Q: What does r2SCAN give for Si1 W1 [No. 129] (spin polarisation off)?
A: The cell volume per atom is 14 A^3/atom.

Q: What does r2SCAN+rVV10 give for Ag2 Nb1 Ta1 Te5 [No. 156]?
A: The cell volume per atom is 26 A^3/atom.

Task: estimate the r2SCANh result for Ga2 O3 S1 Sr1 [No. 148].
Answer: cell volume per atom 16 A^3/atom

Q: What does r2SCAN give for As1 I1 Sr2 [No. 166]?
A: The cell volume per atom is 36 A^3/atom.